Simulation summary

crystal	symmetry	case	functional	remark	result
[Sn(C6H4O7)(H2O)]2− in water	-	seesaw, singlet, ligand bound by 1 alcohol O and 2 carboxyl O; ligand, in any protonation state: citrate	ωB97M-V/SMD//B3LYP-D4 with 12 explicit outer waters	-	total IAO charge on the outer water molecules -0.63 e
product complex of the gas-phase protolysis Cu(P(CH3)3)Cp + HCl → Cu(P(CH3)3)Cl + CpH	-	S = 0	ωB97M-V//ωB97X-D3(BJ)	not checked against measurements	H − H(separated reactants) at 298 K -87.7 kJ/mol
amorphous mixed oxide of indium, gallium and zinc in the atomic proportions 4:2:3	-	O atom (bonded to 3 In and 1 Zn; 3.17 Å from the defect) at an O vacancy holding one H (charge -1; as H on metal; the missing O was bonded to 1 In, 1 Ga and 2 Zn; nearest metals Ga at 1.7 Å, Zn at 1.9 Å, Zn at 1.9 Å, In at 2.6 Å and Ga at 3.2 Å)	DFT-r2SCAN	not checked against measurements; a learned potential made the glass; metals trap two of the electrons, and in HSE06 such forms are almost never as stable as charge +1; without the cell's charged background, about 0.2 eV higher per unit of positive charge; with the core hole its sign may differ	initial-state chemical shift of the O 1s binding energy from its mean in the defect-free film 0.07 eV; initial-state O 1s core-level binding energy shift relative to the same atom in the defect-free structure -0.08 eV
2H-MoS2	P63/mmc	interstitial H, net spin 1 μB at charge 0 and 0 μB at charge -1	HISS	one charge would lose its carrier to a band; this method missed its lab check	(0/-) level relative to the valence band maximum 1.33 eV; (0/-) level's depth below the conduction band minimum -0.01 eV
freestanding ZrO2 membrane with (101) faces and 6 cation layers, derived from the tetragonal P42/nmc polymorph	-	indexed on a 3.6 × 3.6 × 5.2 Å cell, clean surfaces, 1 Hf substituting for Zr per 45 Å² cell, dopants in the central layers	LDA on r2SCAN+rVV10 geometries	not checked against measurements	solution energy (taking up monoclinic HfO2 and giving off monoclinic ZrO2) 0.080 eV per Hf; absolute change in vacuum-level offset upon doping 0.00 eV
gaseous Mo(dmae)	-	name: (2-dimethylaminoethoxo)molybdenum	G0W0@ωB97X-D3(BJ)//ωB97X-D3(BJ)	not checked against measurements	binding energy of occupied level 13, counted from the highest, with levels of like energy grouped 13.9 eV; binding energy of occupied level 14, counted from the highest, with levels of like energy grouped 14.6 eV; binding energy of occupied level 15, counted from the highest, with levels of like energy grouped 14.8 eV; binding energy of occupied level 16, counted from the highest, with levels of like energy grouped 15.3 eV; binding energy of occupied level 17, counted from the highest, with levels of like energy grouped 16.3 eV; binding energy of occupied level 18, counted from the highest, with levels of like energy grouped 17.0 eV
the reaction Hf(HCl)(NH2)Cp2Cl* → Hf(NH2)Cp2Cl* + HCl* on Hf/N-terminated HfN(100)	-	-	RPBE//rev-vdW-DF2	an adsorbate's ring lies on the surface, and has nearly left its metal; only an estimate, as no saddle converged; a reactant or product has no intact minimum; further bonds break past the saddle; the top lies below the separated reactants or products	activation barrier relative to the adsorbed reactant -0.13 eV
zinc-blende GaAs	F-43m	complex formed by Ga on the As site and a vacant As site, charge +2, spin 1/2, about Cs symmetry, nucleus: As with 4 Ga at 2.43 to 2.46 Å, 4.02 Å from the atom with the most spin, mean of 2 alike	PBEsol on HSE06 geometries	probably depends on the cell's size	spin-up minus spin-down electron count in the atom's Voronoi cell 0.022 electrons
MgO	Fm-3m	Au on Mg's site, net spin 1 μB at charge 0 and 0 μB at charge -1	DFT-HSE06	such values missed their lab check	full width at half maximum of the emission band at 0 K for electron capture at charge 0 0.73 eV; PL FWHM (0 K, hole capture, initial charge -1) 0.67 eV
CoSi	P2_13	substrate-free layer, 3.07 nm thick, parallel to the (100) plane, thickness: 56 atomic layers, termination on both faces: Co/Si cut 1.32 Å above the next Co/Si layer, temperature: 300 K, current direction: less conductive in-plane <100>	DFT-r2SCAN	not checked against measurements; magnetic here, unlike the bulk, perhaps spuriously; functionals differ widely on its moments	ballistic conductance divided by width (G_b/W) 4.79 G₀/nm; ballistic conductance per unit cross-sectional area 0.121 ×10¹⁵ S/m²; ballistic G/A as a fraction of the bulk value 1.84; (σ/τ)/(σ/τ)_bulk at equal constant τ 1.77; majority-spin fraction of the ballistic conductance 40 %
a-HfO2/a-SiO2 stack	-	Hf atom (bonded to 5 O at 1.95 to 2.16 Å and 1 H at 2.04 Å; bonded to the added H; 0.6 Å into the amorphous HfO2 from the interface) at an O vacancy with added H (charge -1; 1.5 Å into the amorphous HfO2 from the interface) in a stack	HSE06 ΔSCF	atoms' shifts narrowly missed their lab check; one small model of the interface; the frozen core made Hf's shifts 21% too large in test molecules	Hf 4f core-level shift relative to the same atom in the defect-free structure -0.21 eV
single In adatom on Cl-terminated Si(111) (one Cl per surface Si atom)	-	-	transition-state theory on r2SCAN+rVV10	this method missed its lab check on barriers; may depend on the cell and k-mesh; only a scale, as the barrier is under 3 kT	rate constant k_hop(250 °C) per path, easiest direction 8.3e+10 s⁻¹; rate constant k_hop(400 °C) per path, easiest direction 1.5e+11 s⁻¹
In-Ga-O in the amorphous phase (In:Ga at. ratio 3:1)	-	O atom (neighbours In at 2.17 Å (which has 5 O), In at 2.19 Å (5 O), In at 2.26 Å (4 O), In at 2.32 Å (5 O); 2.41 Å from the defect) at an O vacancy (charge 0; the missing O was bonded to 3 In; nearest metals In at 1.6 Å, In at 1.8 Å, In at 2.3 Å, Ga at 3.6 Å and In at 3.8 Å)	LAK with a full core hole on r2SCAN geometries	such values missed their lab check; a learned potential made the glass	ΔE_onset (O K-edge XAS, relative to the same atom without the defect) -0.39 eV; O K-edge NEXAFS centroid shift referenced to the same atom without the defect -0.15 eV
wurtzite GaN	-	Ir interstitial defect, charge -1, atom: Ga with 2 N at 1.86 to 1.90 Å and 1 Ir at 2.19 Å, 2.2 Å from the defect	HSE06 ΔSCF on r2SCAN geometries	such values missed their lab check, which had only other elements	Ga 2p core-level shift relative to the perfect crystal -0.43 eV
ZrO2	P2_1/c	tensile loading ∥ [001], lateral and shear stresses relaxed, baddeleyite structure, a < b < c, monoclinic angle β = 99°	DFT-PBEsol	-	tensile stress (true) at 1% extension 1.80 GPa; tensile stress (true) at 2.5% extension 5.16 GPa; tensile stress (true) at 5% extension 11.2 GPa; tensile stress (true) at 7.5% extension 16.3 GPa; tensile stress (true) at 8.8% extension 17.8 GPa; tensile stress (true) at 9.4% extension 18.2 GPa
o-HfO2	Pca2_1	complex formed by O-site F and O-site F, charge +1, spin 1/2, on the O site with 3 Hf at a mean 2.10 Å and the O site with 3 Hf at a mean 2.10 Å, about C1 symmetry, nucleus: F with 3 Hf at 2.17 to 2.34 Å, part of the defect, 2.17 Å from the atom with the most spin	PBEsol on HSE06 geometries	this charge is never the stable one; the electron may be partly the host's own	spin-up minus spin-down electron count in the atom's Voronoi cell 0.008 electrons
Ga-Zn-O in the amorphous phase (Ga:Zn at. ratio 5:1)	-	O atom (bonded to 3 Ga; 3.43 Å from the defect) at an O vacancy (charge +2; the missing O was bonded to 3 Ga; nearest metals Ga at 2.3 Å, Ga at 2.3 Å, Ga at 2.9 Å, Ga at 3.0 Å and Zn at 3.3 Å)	LAK on r2SCAN geometries	such values missed their lab check; a learned potential made the glass; includes a lasting rearrangement of the glass	¹⁷O quadrupole coupling C_Q (eQV_zz/h) 6.24 MHz
H interstitial in an amorphous In-Zn mixed oxide (In:Zn = 1:2 by moles of metal)	-	independent structural model 7 with 156 atoms	HISS + transition-state theory with r2SCAN prefactors	a learned potential made the glass; the activation energy is too high, to judge by measurements; corrected for the glass's own relaxation	log10 diffusion coefficient (cm²/s) of the defect with charge +1 at T = 100 °C -15.2; log10 diffusion coefficient (cm²/s) of the defect with charge +1 at T = 200 °C -12.3; log10 diffusion coefficient (cm²/s) of the defect with charge +1 at T = 300 °C -10.5; log10 diffusion coefficient (cm²/s) of the defect with charge +1 at T = 400 °C -9.2
Al3Ni2	P-3m1	He_i diffusion, highest value over in-plane directions of (001), 1 bar of He, hypothetical dilute solution without any compound forming	r2SCAN+rVV10 + harmonic transition-state theory on rescaled r2SCAN geometries and vibrations	not checked against measurements	log10 permeability in atoms/(m·s) at 100 °C -39.3; log10 permeability in atoms/(m·s) at 400 °C -14.2; log10 permeability in atoms/(m·s) at 800 °C -2.6
Ru	P6_3/mmc	substitutional Sc	DFT-r2SCAN	not checked against measurements	solution energy of Sc relative to bulk Sc -0.39 eV
SiCl4* dissociation to SiCl3* and Cl* on the Ni/Si-terminated NiSi(111) surface at a preadsorbed Ni coverage of 7.8 nm⁻²	-	lateral cell area: 1.16 nm²	harmonic transition-state theory on RPBE//rev-vdW-DF2	DFT didn't follow the whole path; may be too fast, as any rise to the separated fragments isn't counted; the reactant is unbound in this method, so this means little	log₁₀ of the forward rate constant k_f (s⁻¹) at 200 °C 10.5; log₁₀ of the forward rate constant k_f (s⁻¹) at 300 °C 10.9; log₁₀ of the forward rate constant k_f (s⁻¹) at 400 °C 11.1
the reaction AlH(CH3)2* → AlH(CH3)* + CH3* on Al/Ir-terminated IrAl(110) precovered with 7.8 Cl per nm²	-	1.02 nm² cell	harmonic transition-state theory on RPBE//rev-vdW-DF2	the saddle has no imaginary mode on a rigid slab; the surface itself rearranges; the layer rearranges into a higher form than its reference, and a lower one may exist; the barrier may be too low, as DFT didn't follow the whole path; any barrier to entering the layer is left out	log10 of the unblocked reaction probability per gas-surface encounter at 300 °C (no blocking by the layer) -9.9
silicon (space group Fd-3m) substitutionally doped with zinc to 7.7×10²⁰ atoms/cm³ (1.56 atomic percent)	-	neutral dopants in a periodic supercell, undoped r2SCAN lattice parameters, without SOC	TASK on r2SCAN geometries	not checked against measurements; the band is ill-defined at some k-points	spectral weight retained by the unfolded band at E_F 53 %; Zn-derived fraction of the band at the Fermi level E_F 13 %; projected weight of the undoped band on the atom to be replaced, at the Fermi surface 1.6 %
hydroxylated α-cristobalite SiO2(101) (single silanols, 4.9 OH/nm²)	-	Hf atom (in C6H16HfN2O; bonded to O and 2 N, and to 2 O of the surface) of the adsorbed product of the step O-Hf(NEtMe)3* + O → O-HfO(NEtMe)2* + NEtMe (earlier: Hf(NEtMe)4 binds at O-H and loses NEtMe as HNEtMe), at a coverage of 0.61/nm²	HSE06 ΔSCF on r2SCAN+rVV10 geometries	its lab check passed, but had no case like this; its calibration, in a metal, may not carry over; the product may have lower forms; less sure for a transition metal in a compound	E_B(Hf 4f7/2) (adsorbate-free surface E_vac = 0, calibrated to one experimental line) 21.36 eV
gas-phase dissociative electron attachment e⁻ + CoCp(PF3) → CoCp + PF3⁻	-	-	PBE0-D3(BJ)//ωB97X-D3(BJ)	not checked against measurements	thermochemical threshold at 0 K 2.10 eV
bare hexagonal La2O3(0001)	-	band of the rock of CH3 bonded to Si (the higher in wavenumber of 2 such; 2 modes per cell) at the reacting site after the step SiMe3(NMe2) → SiMe3* + NMe2*, 1.2 nm² cell	DFT-PBEsol	such values missed their lab check in r2SCAN+rVV10; the product may have lower forms	harmonic vibrational frequency (intensity-weighted average) 824 cm-1
h-BN	P63/mmc	Al on B's site next to Be on B's site, at the measured lattice, charge +1, spin 1, about C1 symmetry, nucleus: N with 1 B at 1.42 Å, 1 Be at 1.58 Å and 1 Al at 1.79 Å, with the most spin	DFT-HSE06	-	isotropic hyperfine parameter A_iso of ¹⁴N 10.6 MHz; ¹⁴N anisotropic hyperfine constant b (A∥ = a + 2b) 17.4 MHz; ¹⁴N nuclear quadrupole coupling constant 5.01 MHz; nuclear quadrupole coupling asymmetry η 0.21; spin-up minus spin-down electron count in the atom's Voronoi cell 0.705 electrons; site-projected net spin of s character (PAW sphere) 0.017 electrons
Ta interstitial in a-Si3N4	-	charge state q = +4, electron chemical potential at midgap, average over the cells' most stable sites	DFT-r2SCAN	not checked against measurements; a learned potential made the glass; the guest binds to a flaw of the glass in some cells	solution energy relative to bulk Ta 5.15 eV; solution energy relative to an isolated Ta atom -2.77 eV
Pt	Fm-3m	free-standing 1.13 nm thick (111) film, 5 atomic layers, with 7.5 F atoms/nm² adsorbed in an ordered layer on the top face, 300 K, current along [1-21]	PBEsol + non-self-consistent spin-orbit coupling	not checked against measurements	ballistic conductance divided by width (G_b/W) 19.2 G₀/nm; ballistic conductance per unit cross-sectional area 1.32 ×10¹⁵ S/m²; ballistic G/A as a fraction of the bulk value 0.742; (σ/τ)/(σ/τ)_bulk at equal constant τ 0.565; G_bal/G_bal,clean along the same crystal direction 0.867
HfO2 in the monoclinic P21/c phase with La on 12.5% of the cation sites and charge-compensating O vacancies on 3.12% of the O sites, with layer-by-layer dopant filling of adjacent cation planes normal to the polar phase's a axis	-	variable-cell relaxation to zero stress, Hf28La4O62 supercell	r2SCAN+rVV10	-	average clamped static dielectric constant 19.3; smallest eigenvalue of the static ε_r tensor at zero strain change 15.9; intermediate principal value of the clamped static dielectric tensor 20.1; maximum principal value of the clamped static dielectric tensor (constant strain) 21.9
amorphous In-Ga-Zn oxide (In:Ga:Zn = 3:2:1)	-	Ga atom (bonded to 4 O; 2.85 Å from the defect) at interstitial H (charge +1; as a hydroxyl; nearest metals Zn at 2.4 Å, In at 2.5 Å, Zn at 2.5 Å, Ga at 2.6 Å and Zn at 2.7 Å)	LAK on r2SCAN geometries	such values missed their lab check; a learned potential made the glass	⁷¹Ga C_Q 10.7 MHz
Cu2O	Pn-3m	interstitial H, net spin 1 μB at charge 0 and 0 μB at charge -1, in a metastable form at charge 0	HISS + one-dimensional multiphonon theory with HSE06 coupling	one vibration describes it poorly; from an extrapolated curve; other routes probably dominate; such values missed their lab check badly, and real capture can be far faster	direct NMP hole capture cross section, 300 K, charge state -1 1.3e-23 cm²